- cubic Ba1 Ca3 Cu1 (space group No. 221): r2SCAN PDOS(E_F) of barium 5d orbitals per eV per atom of Ba 0.96, PDOS(E_F) of calcium 3d orbitals per eV per atom of Ca 0.40, PDOS(E_F) of copper 3d orbitals per eV per atom of Cu 0.039
- hexagonal B1 Ni4 Tm1 (space group No. 191): r2SCAN PDOS(E_F) of thulium 5d orbitals per eV per atom of Tm 0.27, PDOS(E_F) of nickel 3d orbitals per eV per atom of Ni 0.35, PDOS(E_F) of boron 2p orbitals per eV per atom of B 0.23